Simulation summary

According to rev-vdW-DF2, P substituting for Co at the coincidence interface of Si-terminated CoSi2(111) with two sheets of graphene (one solute atom per 1.10 nm², matched at 3:7 surface cells, rotated by 10.9°, graphene strained by 0.1% and 0.1%) (remark: the same calculation in r2SCAN missed its lab check; an idealized interface, with no sites tried inside the graphene) has a Rice-Wang change in the work of separation per solute atom (negative if embrittling) (solute on the CoSi2 fracture surface) of 0.04 eV.

According to B2GP-PLYP-D3(BJ)//ωB97X-D3(BJ), the gas-phase dissociative ionization e⁻ + Zr(NH2)3(NMe2) → Zr(NH2)3 + NMe2⁺ + 2 e⁻ (remark: not checked against measurements; a ground state's spin is unsure; the ion is taken intact, though it has a lower isomer) has a thermochemical threshold energy at 0 K of 12.64 eV.

At the CCSD(T)//ωB97X-D3(BJ) level, the unimolecular decomposition of GaFI2(g) to GaI2(g) and F(g) (remark: not checked against measurements) shows a bond dissociation energy at 0 K of 5.14 eV.

According to HSE06, the Au_Si defect in Si-I (charge +1, spin 1, about Cs symmetry, nucleus: Si with 3 Si at 2.33 to 2.38 Å and 1 Au at 2.44 Å, 2.44 Å from the atom with the most spin, mean of 2 alike) (remark: the ground state is unsure; the isotropic part lacks core polarization) has an isotropic ²⁹Si hyperfine coupling a of -32.1 MHz and an axial ²⁹Si hyperfine coupling b (A∥ = a + 2b) of -13.8 MHz.